With r²SCAN, we obtain for niobium replacing tantalum (12-fold site) in orthorhombic B<sub>4</sub>Ta<sub>3</sub> (Immm) (1 of 15 replaced) a density of states N(E) averaged over approximately E<sub>F</sub> ± 0.4 eV of 0.261 states/eV per atom.
With HSE06, we obtain for cobalt replacing palladium in cubic PdV<sub>2</sub> (Fd-3m) (1 of 8 replaced) a density of states N(E) averaged over approximately E<sub>F</sub> ± 0.4 eV of 0.598 states/eV per atom, a spin polarization P close to the Fermi level of 0.71 % and a largest local spin magnetic moment μ<sub>spin</sub> of 2.288 μ_B.
Calculations on boron replacing carbon (site 1 of 3) in orthorhombic C<sub>5</sub>Y<sub>4</sub> (Pbam) (1 of 20 replaced) with HSE06 (remark: doubtful: the cells may differ in a second way, such as a distortion that only some of them made, so their differences needn't come from the stated change) yield a density of states N(E) averaged over approximately E<sub>F</sub> ± 0.4 eV of 0.262 states/eV per atom.
Calculations on rhodium replacing niobium in A15 IrNb<sub>3</sub> (1 of 24 replaced) with r²SCAN yield a density of states N(E) averaged over approximately E<sub>F</sub> ± 0.4 eV of 0.706 states/eV per atom.
With vdW-DF, we obtain for a neutral boron interstitial defect in hexagonal HfN<sub>2</sub>Sc (P6<sub>3</sub>/mmc) (32 atoms/cell) a density of states N(E) averaged over approximately E<sub>F</sub> ± 0.4 eV of 0.236 states/eV per atom.
Calculations on a neutral zinc monovacancy (site 4 of 4) in trigonal MoTa<sub>3</sub>Zn<sub>8</sub> (P3m1) (36 atoms/cell) with LDA yield a density of states N(E) averaged over approximately E<sub>F</sub> ± 0.4 eV of 0.523 states/eV per atom.
Calculations on a 2D slab of MoSe<sub>4</sub>Ti with HSE06 yield a density of states N(E) averaged over approximately E<sub>F</sub> ± 0.4 eV of 0.376 states/eV per atom.
Calculations on trigonal Au<sub>2</sub>CuMg<sub>3</sub>Y<sub>3</sub> (P31m) with HSE06 yield a density of states N(E) averaged over approximately E<sub>F</sub> ± 0.4 eV of 0.655 states/eV per atom.
Calculations on neutral antisite titanium on the aluminum sublattice in AlCNTi<sub>3</sub> MAX phase (P-3m1) (48 atoms/cell) with PBEsol yield a density of states N(E) averaged over approximately E<sub>F</sub> ± 0.4 eV of 0.465 states/eV per atom.
Calculations on monoclinic MgRhZn (Pm) with HSE06 yield a density of states N(E) averaged over approximately E<sub>F</sub> ± 0.4 eV of 0.207 states/eV per atom.
Calculations on trigonal ordered Hf<sub>0.8</sub>Zr<sub>0.2</sub>SeTe (P3m1) with r²SCAN+D3(BJ) yield a density of states N(E) averaged over approximately E<sub>F</sub> ± 0.4 eV of 0.202 states/eV per atom.
Calculations on gallium replacing zinc in antiperovskite CNi<sub>3</sub>Zn (1 of 8 replaced) with LDA yield a density of states N(E) averaged over approximately E<sub>F</sub> ± 0.4 eV of 0.679 states/eV per atom.
Calculations on Pd3Ni (P4/mmm) with r²SCAN yield a density of states N(E) averaged over approximately E<sub>F</sub> ± 0.4 eV of 0.988 states/eV per atom, a spin polarization P close to the Fermi level of -50.42 % and a largest local spin magnetic moment μ<sub>spin</sub> of 1.097 μ_B.
Calculations on a neutral titanium monovacancy in trigonal C<sub>5</sub>Si<sub>3</sub>TaTi (P3m1) (40 atoms/cell) with PBEsol yield a density of states N(E) averaged over approximately E<sub>F</sub> ± 0.4 eV of 0.214 states/eV per atom.
With r²SCAN, we obtain for tetragonal MoNb<sub>5</sub>Pt<sub>4</sub>W<sub>6</sub> (I-42m) a density of states N(E) averaged over approximately E<sub>F</sub> ± 0.4 eV of 0.952 states/eV per atom.
With PBEsol, we obtain for a neutral vanadium monovacancy in cubic Co<sub>4</sub>HfV (F-43m) (24 atoms/cell) a density of states N(E) averaged over approximately E<sub>F</sub> ± 0.4 eV of 1.462 states/eV per atom, a spin polarization P close to the Fermi level of -19.49 % and a largest local spin magnetic moment μ<sub>spin</sub> of 0.831 μ_B.